DFT results

[TASK] HfO2/SiO2/Si(110), Si dangling bond (backed by three Si, a centre of the Pb family) near the interface, 0.8 Å deep in Si, interface 1, top SiO2/Si(110) interface (remark: one site in one model; shallow levels aren't counted): q(EF = E_VBM), Si = 0.00 e, thermodynamically stable charge state for EF at the Si CBM = -1 e
[HISS] Si vacancy near the interface of SiO2 on Si(001) under 1.5% biaxial compression, 7.7 Å into the Si from interface 1, at a site bonded to 4 Si (remark: one site in one model; shallow levels aren't counted): q(EF = E_VBM), Si = 1 e, thermodynamically stable charge state for EF at the Si CBM = -2 e
[r2SCAN meta-GGA] V_N near the Si3N4/Si(001) interface, 0.5 Å into the Si from interface 2, at a site bonded to 3 Si (remark: one site in one model; shallow levels aren't counted): q(EF = E_VBM), Si = 1 e, thermodynamically stable charge state for EF at the Si CBM = -1 e
[HSE06 hybrid DFT] H interstitial close to the Si(001)/Si4O5N2 interface, d = 0.1 Å into Si from interface 1, N-bonded (1) for q = +1, Si-bonded (1) for q = -1 (remark: one site in one model; shallow levels aren't counted): q(EF = E_VBM), Si = 1 e, thermodynamically stable charge state for EF at the Si CBM = -1 e